{"compound": "Heusler Rh2MnSn", "space_group": "Fm-3m", "system": "(111) surface, ending in half a plane of Mn over Rh", "method": "r²SCAN", "work function [eV]": 4.0}
{"compound": "HfAg", "space_group": "P4/nmm", "system": "(101) surface, ending in half a plane of Hf over Ag", "method": "r²SCAN", "work function [eV]": 3.6}